Computed values

I6 Mg2 Mn1 (P-31m), free-standing 2D crystal, 2-layer slab by PBEsol+DMFT -> largest local d moment surviving at long times in the paramagnet 4.869 μ_B, largest instantaneous d-shell moment m_inst 4.882 μ_B
B1 Ni1 (Pnma) by PBEsol+DMFT -> largest local d moment surviving at long times in the paramagnet 0.050 μ_B, largest instantaneous d-shell moment m_inst 1.055 μ_B, quasiparticle mass enhancement 1/Z 1.187
Ag1 Pd2 W1(110) (P4/mmm), 3.9 Å slab by PBEsol+DMFT -> largest local d moment surviving at long times in the paramagnet 0.020 μ_B, largest instantaneous d-shell moment m_inst 0.729 μ_B, quasiparticle mass enhancement 1/Z 1.017
Bi1 Cu2 O4 (C2/c), Si substitutional on Bi, 1/4 substitution by PBEsol+DMFT -> largest local d moment surviving at long times in the paramagnet 0.720 μ_B, largest instantaneous d-shell moment m_inst 0.938 μ_B
Al1 Cr1 Mn8 Ta2 (P3m1), neutral vacant Ta site (next to 3 Al, 12 Mn and 1 Ta), supercell size: 36 atoms by PBEsol+DMFT -> largest local d moment surviving at long times in the paramagnet 2.501 μ_B, largest instantaneous d-shell moment m_inst 3.127 μ_B
Al4 Co5 Cu3 Mn4 (P-43m) by PBEsol+DMFT -> largest local d moment surviving at long times in the paramagnet 3.234 μ_B, largest instantaneous d-shell moment m_inst 3.447 μ_B
Al3 Co1(0001) (P63/mmc), 7.5 Å slab by PBEsol+DMFT -> largest local d moment surviving at long times in the paramagnet 0.117 μ_B, largest instantaneous d-shell moment m_inst 1.339 μ_B, quasiparticle mass enhancement 1/Z 1.182
D022 VPt3 (I4/mmm), As substituting for Pt (site 2 of 2), 1 in 24 by PBEsol+DMFT -> largest local d moment surviving at long times in the paramagnet 0.788 μ_B, largest instantaneous d-shell moment m_inst 2.029 μ_B